Calculated properties

Within DFT-PBE, the (112̄0) CuInSSe surface (P3m1) (film 4.0 angstroms in thickness) is found to have an IP of 5.1 eV.
Within DFT-PBEsol, the (010) TiPdSi₂ surface (Pmn2₁) (film 11.4 angstroms in thickness) is found to have a density of electronic states g(E) within roughly 0.2 eV on either side of the Fermi level of 0.579 states/eV per atom.
Within DFT-PBE, the (101̄0) TiVC₂ surface (R3̄m) (film 3.5 angstroms in thickness) is found to have an average nearest-neighbor distance of 1.987 angstrom, a vertical distance between the film's topmost and bottommost nuclei of 2.270 angstrom and a minimum interatomic distance of 1.941 angstrom.
Within WC, the (110) V₂WTi surface (Fm3̄m) (film 4.3 angstroms in thickness) is found to have a density of electronic states g(E) within roughly 0.2 eV on either side of the Fermi level of 1.658 states/eV per atom.
Within DFT-PBE, Al4CoRu3 (Im-3m) (remark: doubtful) is found to have a density of electronic states g(E) within roughly 0.4 eV on either side of the Fermi level of 0.697 states/eV per atom.
Within DFT-PBE, Ir replacing Pt (next to 1 Al, 3 P and 4 Ti) in Ti₂Pt₂AlP (R3m) (1 in every 8 substituted) is found to have a ΔE_sub of 0.3 eV.
Within PBE+D3(BJ), a sheet of WSeS (C2/m) (3 layers) is found to have a CBM depth below vacuum of 3.9 eV.
A neutral Si-on-Sn antisite in SnSiO4 (Cmmm) (24-atom cell, from the pure elements) was studied in MS2 (remark: doubtful: it includes the strain energy of another functional's geometry), where its formation enthalpy equals -2.1 eV.